We ran HSE06 ΔSCF on r²SCAN geometries on a Zn atom (neighbours O at 1.85, 1.87 and 2.00 Å; nearest metal Ga at 3.04 Å; 2.22 Å from the defect) at an O vacancy (charge +2; the missing O was bonded to 1 In, 1 Ga and 2 Zn; nearest metals Zn at 2.2 Å, In at 2.5 Å, Ga at 2.7 Å, Zn at 3.0 Å and In at 3.5 Å) in a-InGaZnO4 cooled at a rate of 3 × 10¹² K/s (remark: not checked against measurements; a learned potential made the glass; includes a lasting rearrangement of the glass; without the cell's charged background, about 0.2 eV higher per unit of positive charge) and found that its core-electron binding energy shift ΔCEBE of Zn 2p from the Zn mean in the defect-free film is 1.14 eV.